MACE-MPA-0 (machine-learned potential) predicts that Ti4Al3 [P6/mmm] (+4.5% shear strain between [1-100] and [0001]) has a strain-induced change in total energy of 5.363 meV per atom and a shearing stress (τ) of 2.258 GPa.